When Tl2HfCl2Br4 (#12) is calculated with r2SCAN meta-GGA, the average Tl-site bond length (5 nearest neighbors) is 3.431 Å.